{"compound": "orthorhombic Sc1 Ta1 Zr14", "space_group": "#38", "method": "DFT-r2SCAN", "free-carrier plasma frequency [eV]": 2.19, "Fermi velocity vF (rms) [×10⁵ m/s]": 1.93, "resistivity–mean free path product (ρλ) [×10⁻¹⁶ Ω m²]": 21.7, "smallest intraband plasma frequency [eV]": 1.59, "largest principal value of ωp [eV]": 2.44, "figure of merit ρλ along the optimal transport axis [×10⁻¹⁶ Ω m²]": 16.7}
{"compound": "tetragonal In3 Pd12 Sb1", "space_group": "#123", "method": "DFT-r2SCAN", "free-carrier plasma frequency [eV]": 3.58, "Fermi velocity vF (rms) [×10⁵ m/s]": 3.54, "resistivity–mean free path product (ρλ) [×10⁻¹⁶ Ω m²]": 16.3, "smallest intraband plasma frequency [eV]": 3.02, "largest principal value of ωp [eV]": 3.83, "figure of merit ρλ along the optimal transport axis [×10⁻¹⁶ Ω m²]": 15.0}
{"compound": "orthorhombic Ga1 Rh5 Ti6", "space_group": "#71", "method": "DFT-r2SCAN", "free-carrier plasma frequency [eV]": 3.09, "Fermi velocity vF (rms) [×10⁵ m/s]": 2.52, "resistivity–mean free path product (ρλ) [×10⁻¹⁶ Ω m²]": 15.5, "smallest intraband plasma frequency [eV]": 2.82, "largest principal value of ωp [eV]": 3.56, "figure of merit ρλ along the optimal transport axis [×10⁻¹⁶ Ω m²]": 12.0}
{"compound": "tetragonal Ca1 Cu1 Pd1 Si2", "space_group": "#119", "method": "DFT-r2SCAN", "free-carrier plasma frequency [eV]": 5.59, "Fermi velocity vF (rms) [×10⁵ m/s]": 7.07, "resistivity–mean free path product (ρλ) [×10⁻¹⁶ Ω m²]": 11.8, "smallest intraband plasma frequency [eV]": 5.32, "largest principal value of ωp [eV]": 6.09, "figure of merit ρλ along the optimal transport axis [×10⁻¹⁶ Ω m²]": 10.3}
{"compound": "monoclinic C2 Co1 Pr1", "space_group": "#9", "method": "DFT-r2SCAN", "free-carrier plasma frequency [eV]": 0.71, "Fermi velocity vF (rms) [×10⁵ m/s]": 1.28, "resistivity–mean free path product (ρλ) [×10⁻¹⁶ Ω m²]": 141, "smallest intraband plasma frequency [eV]": 0.51, "largest principal value of ωp [eV]": 0.83, "figure of merit ρλ along the optimal transport axis [×10⁻¹⁶ Ω m²]": 103}
{"compound": "monoclinic Cu1 Pd1 Se4", "space_group": "#12", "method": "DFT-r2SCAN", "free-carrier plasma frequency [eV]": 4.67, "Fermi velocity vF (rms) [×10⁵ m/s]": 6.66, "resistivity–mean free path product (ρλ) [×10⁻¹⁶ Ω m²]": 15.7, "smallest intraband plasma frequency [eV]": 3.23, "largest principal value of ωp [eV]": 5.34, "figure of merit ρλ along the optimal transport axis [×10⁻¹⁶ Ω m²]": 12.5}
{"compound": "monoclinic La3 Mg1 Pt1", "space_group": "#12", "method": "DFT-r2SCAN", "free-carrier plasma frequency [eV]": 2.41, "Fermi velocity vF (rms) [×10⁵ m/s]": 2.73, "resistivity–mean free path product (ρλ) [×10⁻¹⁶ Ω m²]": 25.5, "smallest intraband plasma frequency [eV]": 2.29, "largest principal value of ωp [eV]": 2.50, "figure of merit ρλ along the optimal transport axis [×10⁻¹⁶ Ω m²]": 24.2}
{"compound": "hexagonal Ga12 La2 Ni7", "space_group": "#174", "method": "DFT-r2SCAN", "free-carrier plasma frequency [eV]": 3.16, "Fermi velocity vF (rms) [×10⁵ m/s]": 4.69, "resistivity–mean free path product (ρλ) [×10⁻¹⁶ Ω m²]": 24.0, "smallest intraband plasma frequency [eV]": 1.91, "largest principal value of ωp [eV]": 4.76, "figure of merit ρλ along the optimal transport axis [×10⁻¹⁶ Ω m²]": 11.1}